ZnInGaO4 (R3m), Na on Ga's site, ordered model, charge -2, no free-carrier scattering, 1e20 defects/cm³ by HSE06 (partly with r2SCAN force constants) + T-matrix and Boltzmann transport (remark: the same calculation in r2SCAN missed its lab check on dopants that give free carriers; the real, disordered material conducts heat much less well) → mean inverse phonon lifetime at 1.5 THz from the defect mass difference alone 0.21 ns⁻¹, mean inverse phonon lifetime at 4 THz from the defect mass difference alone 2.8 ns⁻¹
the transition state of the gas-phase addition MoO2(acac)2 + BH3 → MoH(O)(BH2O)(acac)2, singlet path, step 1 of 2; acac: acetylacetonate by ωB97X-D3(BJ) → interatomic distance R(B-H) for the bond cleaved during the reaction 1.22 angstrom, Mayer bond index of the B-H bond that the reaction cleaves 0.86, Mo–H separation for the bond created by the reaction 2.56 angstrom, Mayer bond order (MBO) of the Mo–H bond created during the reaction 0.14, B–O separation for the bond created by the reaction 1.62 angstrom, Mayer bond order (MBO) of the B–O bond created during the reaction 0.55